DFT results

Within DFT-r2SCAN, K2MgZrSe2S2 (P2/m) is found to have an isotropic aggregate V_S of 2.835 km/s and a Debye temperature from elastic wave velocities of 321.7 K. the Ca4ZnAl(110) surface (#123) (thickness t = 10.4 Å) was studied in DFT (LDA), where its vacuum work function equals 3.15 eV. Li2FeSiO4 (Pmn21) was studied in DFT-HSE06 (remark: doubtful), where its calculated max. energy gap near E_F equals 3.639 eV. Within DFT-PBEsol, the MgPb4S4Se(100) surface (#44) (thickness t = 8.1 Å) is found to have an electron affinity (EA) of 3.20 eV. Within DFT-r2SCAN, O-site S (S_O) in Sc3GaO (#221) (sublattice concentration 1/7) is found to have a length of lattice vector a of 4.394 Å, an average nearest-neighbor distance at the 6-coordinate dopant site of 2.336 Å and an atomic volume change ΔΩ/Ω_0 of 4.042 %. Within r2SCAN-L, a neutral Au vacancy (site 3 of 4) in CaAu4Al8Si (P4mm) (28-atom cell, from the pure elements) (remark: doubtful: it includes the strain energy of another functional's geometry) is found to have a formation energy of 2.62 eV. A neutral O-site vacancy (V_O) (4-fold site) in Hg2Sb2O7 pyrochlore (44 atoms per supercell, pure elements as reference) was studied in SevenNet-l3i5+D3(BJ) (machine-learned potential), where its formation energy equals 2.22 eV. Within DFT-PBEsol, the Co5Pd(110) surface (#123) (thickness t = 7.2 Å) is found to have a density of states within about 0.2 eV of the Fermi energy of 1.226 states/eV per atom and a largest on-site spin moment of 1.912 Bohr magnetons.